Simulation summary

CdI₂ (cadmium diiodide), two-dimensional crystal, +2.25% biaxial strain in its plane; SCAN; lowest optical-branch frequency at the BZ center (negative for an imaginary mode): 53.25 cm-1